monoclinic zirconium oxide [P2_1/c, monoclinic], substitutional C impurity at the O site paired with a substitutional Ga impurity at the Zr site
functional: HSE06
metastable transition level above valence band (+4/+3): 1.25 eV
metastable transition level below conduction band (+4/+3): 3.96 eV
metastable transition level above valence band (+1/0): 3.57 eV
metastable transition level below conduction band (+1/0): 1.64 eV
metastable transition level above valence band (0/-1): 3.54 eV
metastable transition level below conduction band (0/-1): 1.66 eV